MACE-MPA-0+D3(BJ) (machine-learned potential) gives indium aluminum antimonide (In4AlSb5) (I-4m2) a Hill-averaged shear modulus GH of 18.46 GPa, a VRH-averaged elastic modulus E of 48.98 GPa, an elastic stiffness coefficient c11 of 79.09 GPa, an elastic stiffness coefficient c12 of 22.17 GPa, an elastic stiffness coefficient c13 of 40.37 GPa and an elastic stiffness coefficient c33 of 60.22 GPa.
MACE-MPA-0 (machine-learned potential) predicts that MoCo4 intermetallic (I4/m) has a Hill-averaged shear modulus GH of 118.4 GPa, a VRH-averaged elastic modulus E of 302.1 GPa, an elastic stiffness coefficient c11 of 362.5 GPa, an elastic stiffness coefficient c12 of 145.1 GPa, an elastic stiffness coefficient c13 of 168.7 GPa and an elastic stiffness coefficient c33 of 331.0 GPa.
MACE-MPA-0 (machine-learned potential) predicts that tungsten hafnium vanadium oxide (WHfVO6) (P2) (remark: doubtful: it relaxed to a cell whose proportions differ from the given one's by over 8%) has a Hill-averaged shear modulus GH of 10.55 GPa, a VRH-averaged elastic modulus E of 26.07 GPa, a Poisson's ratio νH in the Hill approximation of 0.236, a longitudinal wave velocity of the polycrystalline aggregate of 2.730 km/s, a polycrystalline transverse sound velocity of 1.606 km/s and a Debye temperature from elastic wave velocities of 186.4 K.
DFT (PBEsol) predicts that Ti2Pt2SiGe (P-4m2) has a Hill-averaged shear modulus GH of 69.05 GPa, a VRH-averaged elastic modulus E of 183.0 GPa, a maximum phonon frequency at Γ (simulation cell) of 357.1 cm^-1, a mixing energy relative to TiPtGe and TiPtSi in the F-43m structure of -1.245 meV per atom, a Poisson's ratio νH in the Hill approximation of 0.325 and a longitudinal wave velocity of the polycrystalline aggregate of 5.270 km/s.
DFT (PBEsol) predicts that KHCl2 (C2/c) has a Hill-averaged shear modulus GH of 3.69 GPa, a VRH-averaged elastic modulus E of 9.88 GPa, a Poisson's ratio νH in the Hill approximation of 0.337, a longitudinal wave velocity of the polycrystalline aggregate of 2.928 km/s and a polycrystalline transverse sound velocity of 1.454 km/s.
PET-OMat-S (machine-learned potential) predicts that rubidium yttrium thallium selenide (RbY2TlSe4) (P-6m2) has a Hill-averaged shear modulus GH of 21.04 GPa, a VRH-averaged elastic modulus E of 52.94 GPa, an elastic stiffness coefficient c11 of 66.47 GPa, an elastic stiffness coefficient c12 of 22.42 GPa, an elastic stiffness coefficient c13 of 21.26 GPa and an elastic stiffness coefficient c33 of 64.96 GPa.
DFT (PBEsol) predicts that In5P2Sb3 (I-4m2) has a Hill-averaged shear modulus GH of 23.45 GPa, a VRH-averaged elastic modulus E of 60.87 GPa, an elastic stiffness coefficient c11 of 86.69 GPa, an elastic stiffness coefficient c12 of 24.96 GPa, an elastic stiffness coefficient c13 of 39.50 GPa and an elastic stiffness coefficient c33 of 70.88 GPa.
PET-OMat-S (machine-learned potential) predicts that Zr4Ge2CN (P-3m1) has a Hill-averaged shear modulus GH of 75.25 GPa, a VRH-averaged elastic modulus E of 192.6 GPa, an elastic stiffness coefficient c11 of 230.7 GPa, an elastic stiffness coefficient c12 of 102.4 GPa, an elastic stiffness coefficient c13 of 107.0 GPa and an elastic stiffness coefficient c33 of 219.4 GPa.
DFT-LDA gives KMg4Bi3 intermetallic (R-3m) a Hill-averaged shear modulus GH of 16.83 GPa, a VRH-averaged elastic modulus E of 42.16 GPa, an elastic stiffness coefficient c11 of 59.04 GPa, an elastic stiffness coefficient c12 of 25.06 GPa, an elastic stiffness coefficient c13 of 14.13 GPa and an elastic stiffness coefficient c33 of 39.52 GPa.
SevenNet-l3i5 (machine-learned potential) gives MoPt2Au2 intermetallic (P-3m1) a Hill-averaged shear modulus GH of 18.40 GPa, a VRH-averaged elastic modulus E of 53.44 GPa, an elastic stiffness coefficient c11 of 239.2 GPa, an elastic stiffness coefficient c12 of 189.6 GPa, an elastic stiffness coefficient c13 of 148.0 GPa and an elastic stiffness coefficient c33 of 227.9 GPa.
DFT (PBEsol) predicts that silver titanium fluoride (Ag3TiF7) (R3m) has a Hill-averaged shear modulus GH of 14.78 GPa, a VRH-averaged elastic modulus E of 41.55 GPa, an elastic stiffness coefficient c11 of 88.86 GPa, an elastic stiffness coefficient c12 of 57.44 GPa and an elastic stiffness coefficient c13 of 66.57 GPa.
HSE12s gives In2B2P3As (P-4m2) a Hill-averaged shear modulus GH of 51.44 GPa, a VRH-averaged elastic modulus E of 132.1 GPa, an elastic stiffness coefficient c11 of 180.8 GPa, an elastic stiffness coefficient c12 of 43.10 GPa, an elastic stiffness coefficient c13 of 66.93 GPa and an elastic stiffness coefficient c33 of 207.0 GPa.